According to r2SCAN+rVV10 with HSE06 band edges, Sb_Te in HgGa4Sb4Te (space group R3m) (in the growth regime where the defect forms most readily) has a formation energy with Fermi level at valence band top (charge 0) of 0.74 eV and a formation energy with Fermi level at valence band top (charge -1) of 0.76 eV.
According to r2SCAN+rVV10 with HSE06 band edges, V_Ta in Tl3Cu3Ta2S8 (space group C2) (in the growth regime where the defect forms most readily) (remark: further charges may be stable) has a formation energy with Fermi level at valence band top (charge -4) of 7.71 eV and a formation energy with Fermi level at valence band top (charge -5) of 9.60 eV.